compound, space group, method, remark, atomic volume [Å^3/atom]
AsPSe3, "C2/m, No. 12", r²SCAN+D3(BJ), -, 23.3
SnGeSi8, "Cm, No. 8", DFT (r2SCAN), -, 21.6
Sr2Ni3Pd3Sn, "P1, No. 1", hybrid DFT (HSE06), -, 18.6
ZrFe2Al, "Immm, No. 71", HSEsol, "doubtful: the cells may be in different spin or electronic states, so their differences needn't come from the stated change", 15.2